DFT results

Q: What does LAK on r2SCAN geometries give for 3C-SiC (F-43m) with Sb on 6.25% of the C sites (3.0×10²¹ cm⁻³) (periodic array of neutral dopants, at the undoped r2SCAN lattice, no spin-orbit coupling) (remark: not checked against measurements)?
A: The mean energy of the Sb p level in the valence band (above the valence band edge) is -0.59 eV, the bottom of the Sb p level in the valence band (above the valence band edge) is -1.13 eV, the top of the Sb p level in the valence band (above the valence band edge) is -0.08 eV, the filling of the Sb p level in the valence band is 100 % and the share on Sb of the Sb p level in the valence band is 35 %.

Q: What does HSE06 on r2SCAN geometries give for 4H-SiC (P63mc) at a substitutional Sb doping level of 7.6×10²⁰/cm³ (1.56% of C lattice sites) (ordered neutral h-site dopants, 4 Si neighbors, undoped-host lattice (r2SCAN), site sym. 3m, w/o SOC) (remark: not checked against measurements; another form is close in energy, and other methods may prefer it; the valence band edge is ill-defined)?
A: The mean energy of the Sb p level in the valence band (above the valence band edge) is -0.18 eV, the bottom of the Sb p level in the valence band (above the valence band edge) is -0.27 eV, the top of the Sb p level in the valence band (above the valence band edge) is -0.09 eV, the filling of the Sb p level in the valence band is 100 % and the share on Sb of the Sb p level in the valence band is 28 %.